First-principles data

We ran r2SCAN on a neutral Cu vacancy in Cu2Al5 (R-3m, no. 166) (49-atom simulation cell) and found that its average outward breathing displacement of the defect's nearest neighbours is -0.002 Å and its maximum displacement of a host atom from its unrelaxed position is 0.051 Å. We ran r2SCAN on a neutral Nb vacancy (8-fold site) in hexagonal Nb5Ge3 (32-atom simulation cell) and found that its average outward breathing displacement of the defect's nearest neighbours is -0.101 Å and its maximum displacement of a host atom from its unrelaxed position is 0.197 Å. When neutral Ti on the Ir site in TiIrSi (P31m, no. 157) (27-atom simulation cell) is calculated with r2SCAN, the average outward breathing displacement of the defect's nearest neighbours is 0.008 Å and the maximum displacement of a host atom from its unrelaxed position is 0.315 Å. When a neutral Si vacancy in Ba2SiS4 (P2_1/m, no. 11) (28-atom simulation cell) is calculated with r2SCAN, the average outward breathing displacement of the defect's nearest neighbours is -0.312 Å and the maximum displacement of a host atom from its unrelaxed position is 1.515 Å. When a neutral Rh vacancy in Y4Ru3Rh (P4/mmm, no. 123) (32-atom simulation cell) is calculated with r2SCAN, the average outward breathing displacement of the defect's nearest neighbours is -0.015 Å and the maximum displacement of a host atom from its unrelaxed position is 0.018 Å. We ran r2SCAN on a neutral In vacancy in In2Ga2PAs3 (Fmm2) (32-atom cell) and found that its average outward breathing displacement of the defect's nearest neighbours is -0.238 Å and its maximum displacement of a host atom from its unrelaxed position is 0.327 Å. When a neutral Sn-on-Mg antisite (next to 7 Mg and 5 Sn) in Mg4Sn3 (Immm) (35-atom cell) is calculated with r2SCAN, the average outward breathing displacement of the defect's nearest neighbours is 0.034 Å and the maximum displacement of a host atom from its unrelaxed position is 0.277 Å. When a neutral N vacancy in Ta2CN (P-6m2, no. 187) (36-atom simulation cell) is calculated with r2SCAN, the average outward breathing displacement of the defect's nearest neighbours is 0.035 Å and the maximum displacement of a host atom from its unrelaxed position is 0.038 Å. We ran r2SCAN on a neutral In vacancy (next to 4 As) in In2Al3PAs4 (Imm2, no. 44) (30-atom simulation cell) and found that its average outward breathing displacement of the defect's nearest neighbours is -0.231 Å and its maximum displacement of a host atom from its unrelaxed position is 0.260 Å. We ran r2SCAN on a neutral Ta-on-Ti antisite (site 2 of 3) in Ti5TaC5 (P-1) (33-atom cell) and found that its average outward breathing displacement of the defect's nearest neighbours is 0.015 Å and its maximum displacement of a host atom from its unrelaxed position is 0.021 Å. We ran r2SCAN on a neutral Rh vacancy in ScRh2NiB (P4/mmm, no. 123) (30-atom simulation cell) and found that its average outward breathing displacement of the defect's nearest neighbours is -0.332 Å and its maximum displacement of a host atom from its unrelaxed position is 0.332 Å. When a neutral Al vacancy (site 1 of 7) in InAl7P2As6 (R3m) (48-atom cell) is calculated with r2SCAN, the average outward breathing displacement of the defect's nearest neighbours is -0.144 Å and the maximum displacement of a host atom from its unrelaxed position is 0.155 Å. We ran r2SCAN on a neutral Sc vacancy (14-fold site) in Sc9Al3N2 (P-3m1, no. 164) (28-atom simulation cell) and found that its average outward breathing displacement of the defect's nearest neighbours is 0.125 Å and its maximum displacement of a host atom from its unrelaxed position is 0.187 Å. When a neutral Zr vacancy (site 3 of 5) in Zr4InN (P2/m, no. 10) (24-atom simulation cell) is calculated with r2SCAN, the average outward breathing displacement of the defect's nearest neighbours is -0.011 Å and the maximum displacement of a host atom from its unrelaxed position is 0.125 Å. We ran r2SCAN on neutral Te on the Au site in Co2AuTe4 (I4_1/amd, no. 141) (28-atom simulation cell) and found that its average outward breathing displacement of the defect's nearest neighbours is 0.195 Å and its maximum displacement of a host atom from its unrelaxed position is 0.199 Å. We ran r2SCAN on a neutral S vacancy in In3GaTe3S (Cm) (32-atom cell) and found that its average outward breathing displacement of the defect's nearest neighbours is -0.215 Å and its maximum displacement of a host atom from its unrelaxed position is 0.562 Å. We ran r2SCAN on a neutral As vacancy (site 2 of 3) in Ga4AlN2As3 (R3m, no. 160) (30-atom simulation cell) and found that its average outward breathing displacement of the defect's nearest neighbours is -0.258 Å and its maximum displacement of a host atom from its unrelaxed position is 0.437 Å. When a neutral Fr vacancy in Fr2MoCl6 (Fm-3m, no. 225) (36-atom simulation cell) is calculated with r2SCAN, the average outward breathing displacement of the defect's nearest neighbours is 0.020 Å and the maximum displacement of a host atom from its unrelaxed position is 0.030 Å. We ran r2SCAN on neutral Al on the W site in Nb6WAl (Pm-3, no. 200) (32-atom simulation cell) and found that its average outward breathing displacement of the defect's nearest neighbours is 0.011 Å and its maximum displacement of a host atom from its unrelaxed position is 0.011 Å. When a neutral Fe vacancy in Sr2RuFeO6 (C2/m, no. 12) (40-atom simulation cell) is calculated with r2SCAN, the average outward breathing displacement of the defect's nearest neighbours is 0.132 Å and the maximum displacement of a host atom from its unrelaxed position is 0.189 Å. When a neutral Te vacancy (site 1 of 4) in CdZn4SeTe4 (Cm) (30-atom cell) is calculated with HSE06, the average outward breathing displacement of the defect's nearest neighbours is -0.119 Å and the maximum displacement of a host atom from its unrelaxed position is 1.085 Å. When neutral Se on the Te site (site 1 of 2) in Ge6S3SeTe2 (P1, no. 1) (24-atom simulation cell) is calculated with PBEsol, the average outward breathing displacement of the defect's nearest neighbours is -0.074 Å and the maximum displacement of a host atom from its unrelaxed position is 0.165 Å. We ran PBEsol on a neutral P vacancy (site 2 of 4) in InGa5P6 (Pmm2, no. 25) (24-atom simulation cell) and found that its average outward breathing displacement of the defect's nearest neighbours is -0.198 Å and its maximum displacement of a host atom from its unrelaxed position is 0.425 Å. When neutral Pt on the Pd site in Fe3PtPdNi3 (P4mm, no. 99) (32-atom simulation cell) is calculated with r2SCAN, the average outward breathing displacement of the defect's nearest neighbours is 0.001 Å and the maximum displacement of a host atom from its unrelaxed position is 0.013 Å. When neutral Ge on the Ni site (site 1 of 3) in Y2Ni4Ge3Si (P-4m2, no. 115) (30-atom simulation cell) is calculated with r2SCAN, the average outward breathing displacement of the defect's nearest neighbours is 0.151 Å and the maximum displacement of a host atom from its unrelaxed position is 0.151 Å. When a neutral Y vacancy in SrCa2YPt (P4/mmm, no. 123) (30-atom simulation cell) is calculated with r2SCAN, the average outward breathing displacement of the defect's nearest neighbours is -0.120 Å and the maximum displacement of a host atom from its unrelaxed position is 0.926 Å. When a neutral O vacancy (site 3 of 4) in Lu2ZnO4 (C2/m) (28-atom cell) is calculated with HSE06, the average outward breathing displacement of the defect's nearest neighbours is -0.346 Å and the maximum displacement of a host atom from its unrelaxed position is 0.540 Å. We ran r²SCAN+D3(BJ) on a neutral Sb vacancy (site 1 of 2) in BiSb2GaTe6 (P1, no. 1) (30-atom simulation cell) and found that its average outward breathing displacement of the defect's nearest neighbours is -0.215 Å and its maximum displacement of a host atom from its unrelaxed position is 0.980 Å. We ran r2SCAN on a neutral Bi vacancy in BaZn2Bi2 (I4/mmm, no. 139) (25-atom simulation cell) and found that its average outward breathing displacement of the defect's nearest neighbours is 0.059 Å and its maximum displacement of a host atom from its unrelaxed position is 0.167 Å. When a neutral Mg vacancy in MgPtAl (Pnma, no. 62) (24-atom simulation cell) is calculated with r2SCAN, the average outward breathing displacement of the defect's nearest neighbours is -0.009 Å and the maximum displacement of a host atom from its unrelaxed position is 0.077 Å. We ran PBEsol on a neutral Cs vacancy (12-fold site) in Cs2CO3 (P2_1/c, no. 14) (24-atom simulation cell) and found that its average outward breathing displacement of the defect's nearest neighbours is 0.165 Å and its maximum displacement of a host atom from its unrelaxed position is 1.131 Å. When a neutral N vacancy (next to 1 Al and 3 In) in ScIn4AlN6 (C2, no. 5) (36-atom simulation cell) is calculated with r2SCAN, the average outward breathing displacement of the defect's nearest neighbours is 0.015 Å and the maximum displacement of a host atom from its unrelaxed position is 0.316 Å.